Calculated properties

According to r2SCAN+rVV10, the reaction GeH2* → Ge* + H2(g) (elimination from an adsorbed fragment; the group's H leaves with one of its own H atoms) bridging the two atoms of one dimer (Ge and Ge) on otherwise H-passivated Ge(001)-2×1 surface (surface cell area 2.56 nm²) (remark: not checked against measurements; the surface rearranged as it relaxed) has a reaction energy including product desorption of 0.73 eV, a ΔEr to the adsorbed product state, prior to desorption of 0.70 eV and a desorption energy of the gaseous product of 0.03 eV.